Simulation summary

cleavage of the Al–O bond by aqueous F⁻ in the AlCl₂(H₂O)-OAl(OH)₂(H₂O) cluster model of Al₂O₃, 3 additional explicit waters, etchant concentration 1 mol/L, via initial coordination of the entering group to the metal by PBE0-D3(BJ)/SMD//B3LYP-D4 (remark: this method missed its lab check; the change with temperature is unreliable; the metal has fewer neighbors than in many solids, so may react far more easily than its film; the metal may hold too few waters; ωB97M-V's barriers on metals are below measured ones; forms with a further bridge, which can be much lower, were left out) -> log10 of the Eyring rate constant per bond (s⁻¹) at 80 °C and 1 M etchant 7.0
aqueous cleavage of the Ti-N bond of Ti(NH2)3-NHTi(NH2)3 (a cluster model of a nitrogen-rich nitride of Ti) by water, 3 extra explicit H2O, pure water, hydrolysis reaction by PBE0-D3(BJ)/SMD//B3LYP-D4 (remark: this method missed its lab check; the metal has fewer neighbors than in many solids, so may react far more easily than its film; the metal may hold too few waters; ωB97M-V's barriers on metals are below measured ones; forms with a further bridge, which can be much lower, were left out) -> log10 of the Eyring rate constant per bond (s⁻¹) in pure water at 25 °C 8.2
the aqueous cleavage of the Si-O bond of Si(OH)-O at a corner of the cube Si8O12, whose other corners bear H (a cluster model of SiO2) by HF, 3 further explicit waters, etchant at 1 mol/L, associative path by r2SCAN-D4/SMD//B3LYP-D4 (remark: this method missed its lab check; the change with temperature is unreliable) -> log10 of the Eyring rate constant per bond (s⁻¹) at 80 °C and 1 M etchant 3.2
Si(SiH₃)₃–Cl + HF reaction in water (Si–Cl cleavage, cluster model of Si following a halogen etch), 3 additional explicit H₂O, etchant at 1 mol L⁻¹, associative reaction path by DLPNO-CCSD(T)/CBS//B3LYP-D4 plus ωB97M-V/SMD solvation (remark: this method missed its lab check; the change with temperature is unreliable; a lower path may exist) -> log10 of the Eyring rate constant per bond (s⁻¹) at 80 °C and 1 M etchant 5.8
attack by two HF(aq) on the SiN_x model cluster Si(NHSiH₃)(OH)₂-NHSiH₃ with rupture of the Si–N bond, 3 extra explicit H2O, [preassociated etchant] = 1 M, associative mechanism by r2SCAN-D4/SMD//B3LYP-D4 (remark: this method missed its lab check; the change with temperature is unreliable; ωB97M-V's Si-N barriers are far below those from measured etch rates) -> lg(k/s⁻¹) per bond from Eyring theory at 80 °C and c(preassociated etchant) = 1 mol/L 4.4
breaking of the Si-O bond in a cluster model of SiO₂, Si(OH)₂F-OSi(OH)₃, on reaction with HF₂⁻ in the aqueous phase, no added explicit waters, c(etchant) = 1 mol dm⁻³, via an associative pathway by DLPNO-CCSD(T)/CBS//B3LYP-D4 plus ωB97M-V/SMD solvation (remark: this method missed its lab check; the change with temperature is unreliable; with so few waters the barrier may be far off) -> log10 of the Eyring rate constant per bond (s⁻¹) at 80 °C and 1 M etchant 7.1
aqueous reaction of water with the ZnS model cluster Zn(OH)(H₂O)₂-SH that breaks the Zn–S bond, 3 extra explicit H2O, pure water, hydrolysis reaction by LC-ωPBE-D3(BJ)/SMD//B3LYP-D4 (remark: this method missed its lab check; the change with temperature is unreliable; the metal has fewer neighbors than in many solids, so may react far more easily than its film; the metal may hold too few waters; ωB97M-V's barriers on metals are below measured ones) -> log10 of the Eyring rate constant per bond (s⁻¹) in pure water at 80 °C 2.4, log10 of the Eyring rate constant per bond (s⁻¹) in pure water at 160 °C 2.5
HF/HCl-mediated aqueous cleavage of the B-O bond, borosilicate glass cluster model BF₂-OSi(OH)₃, 3 extra explicit H2O, [preassociated etchant] = 1 M, associative mechanism by ωB97M-V/C-PCM//B3LYP-D4 (remark: this method missed its lab check; the change with temperature is unreliable; rough, as its top isn't a saddle) -> lg(k/s⁻¹) per bond from Eyring theory at 80 °C and c(preassociated etchant) = 1 mol/L 5.0